C10H10FeN4O10 (space group P-1), 4.5 GPa / r2SCAN+rVV10 / mean electron mass 2.45 electron masses
SnCs2F2Br4 (space group C2/m) / vdW-DF-cx / mean electron mass 0.61 electron masses
NbBiSn2O6 (space group R3), uniaxial strain ε = +4.5% along [11-20] / rev-vdW-DF2 / mean electron mass 1.42 electron masses
CdAuAgSiSe4 (space group I-4) / DFT-HSE06 / mean electron mass 0.11 electron masses
wolframite-type indium vanadate / HLE17 (remark: doubtful) / mean electron mass 3.08 electron masses
C8H16N2O8S2 (space group P-1), -1.5% uniaxial strain along [001] / rVV10 (remark: doubtful: the cell isn't fully relaxed) / mean electron mass 3.56 electron masses
CrCu2S4 (space group I-42m) / rev-vdW-DF2 (remark: doubtful: the gap is so narrow that the bands may be inverted) / mean electron mass 1.47 electron masses
vacancy-ordered double perovskite cesium chloroplatinate, uniaxial strain ε = +1.6% along [110] / GLLB-SC (remark: doubtful) / mean electron mass 1.03 electron masses
bismuth diselenide (space group C2/m), biaxially strained by +1.5% in the (001) plane / r2SCAN+D3(BJ) / mean electron mass 0.22 electron masses
SnK2MgS4 (space group P-42m), same cell size and shape as MgAg2SnS4 / DFT-r2SCAN / mean electron mass 0.35 electron masses
FeRuP4 (space group P2/m), biaxially strained by +2% in the (001) plane / DFT-HSE06 / mean electron mass 0.73 electron masses
ordered Hf0.8Zr0.2S0.2Se1.8 (space group P3m1) / r2SCAN+D3(BJ) / mean electron mass 0.67 electron masses
CaSbAsO6 (space group P-31m), same cell size and shape as SrSbAsO6 / OFR2 / mean electron mass 0.45 electron masses
Au3K2CsC6 (space group C2/m) / DFT-HSE06 (remark: doubtful) / mean electron mass 0.42 electron masses
InTlP2S6 (space group P21) / DFT-PBEsol / mean electron mass 1.13 electron masses
monoclinic carbon tetrabromide, 4 GPa / r2SCAN+D3(BJ) / mean electron mass 1.70 electron masses
carbon ditelluride (space group Pbcn), 0.5 GPa / HSE06+D3(BJ) / mean electron mass 0.42 electron masses
Pb5SSe2Te2 (space group R-3m), R-3m order with 43% unlike pairs / DFT-r2SCAN (remark: doubtful) / mean electron mass 0.24 electron masses
BiYRbH (space group R3m), same cell size and shape as RbInBiH / HSE12s / mean electron mass 1.62 electron masses
CsGeO6Cl (space group P312), uniaxial strain ε = +1.6% along [11-20] / DFT (LDA) / mean electron mass 0.66 electron masses
MgZn7O8 (space group Cm) / DFT-PBEsol / mean electron mass 0.17 electron masses
Sn3HfSSe7 (space group P3m1) / rVV10 / mean electron mass 0.45 electron masses
niobium(V) oxide (space group P-1) / HSE06+D3 / mean electron mass 1.00 electron masses [lab value: Nb2O5 (phase not stated): electron mass 3 m_e (density-of-states)]
AgNCO (space group Cmcm), 8 GPa / HSE06+D3 / mean electron mass 0.56 electron masses